According to r2SCAN+rVV10, the (001) surface of In2GeSe in I-42d has a surface energy of 0.8 J/m2.
At the r²SCAN level, the (201) face of CrSi in No. 198 shows a surface energy of 1.9 J/m2.
At the r2SCAN+rVV10 level, the (112) face of Cu$_2$CdGeTe$_4$ in No. 121 (remark: may be polar) shows a surface energy of 0.5 J/m2.
At the r²SCAN level, the (10$\bar{1}$) face of TlFeSe$_2$ in No. 12 shows a surface energy of 0.1 J/m2.
According to r²SCAN, the (010) surface of Cd4OS3 in Pmn21 has a surface energy of 0.5 J/m2.
At the r²SCAN level, the (110) face of NaGeTaO$_5$ in No. 15 shows a surface energy of 1.1 J/m2.
At the PBEsol level, the (001) face of Ti$_3$MoC$_3$ in No. 63 shows a surface energy of 1.9 J/m2.
At the r²SCAN level, the (01$\bar{1}$2) face of Y$_{18}$AgCu$_5$Si$_6$S$_{42}$ in No. 146 (remark: perhaps lowered by a distortion) shows a surface energy of 0.7 J/m2.
According to RPBE, the (110) face of ZrNi$_4$Zn in No. 216 (no spin) has a surface energy of 1.8 J/m2.
According to r²SCAN, the (100) face of PbSi$_7$N$_{10}$ in No. 7 has a surface energy of 1.6 J/m2.
According to r²SCAN, the (001) face of CaBe$_2$N$_2$ in No. 140 (remark: may be polar) has a surface energy of 2.1 J/m2.
At the r2SCAN+rVV10 level, the (310) face of Sc$_4$C$_3$ in No. 220 (remark: may be polar) shows a surface energy of 2.2 J/m2.
At the r²SCAN level, the (001) surface of Lu8Y7TiO18(O2)7 in P1 (remark: may be polar) shows a surface energy of 1.4 J/m2.
At the r2SCAN+rVV10 level, the (110) face of Pb$_3$GeTe$_4$ in No. 123 shows a surface energy of 0.3 J/m2.
According to r²SCAN, the (10-1) surface of Y3NiPt in P21/m (no spin) has a surface energy of 1.1 J/m2.
According to r²SCAN, the (001) face of RuNb$_8$Mo$_3$O$_{32}$ in No. 1 has a surface energy of 0.8 J/m2.
At the r²SCAN level, the (211) face of PtGa in No. 123 (remark: perhaps lowered by a distortion) shows a surface energy of 0.5 J/m2.
At the r²SCAN level, the (210) face of Sc$_2$CdGe$_2$ in No. 127 shows a surface energy of 1.2 J/m2.
At the r²SCAN level, the (103) surface of ThFe2Si2 in I4/mmm (no spin) shows a surface energy of 1.9 J/m2.
According to r²SCAN, the (221) surface of HfRh in Pm-3m has a surface energy of 1.8 J/m2.
According to r²SCAN, the (10-14) surface of Y3Cu2Al7 in R-3m has a surface energy of 1.5 J/m2.
According to r²SCAN, the (103) face of Zr$_2$Nb$_2$Rh in No. 139 has a surface energy of 2.0 J/m2.
According to r²SCAN, the (001) face of NiPdAl$_2$ in No. 123 (no spin) has a surface energy of 1.9 J/m2.
At the r²SCAN level, the (011) face of Lu$_2$Ni$_2$Al in No. 71 (no spin) shows a surface energy of 1.6 J/m2.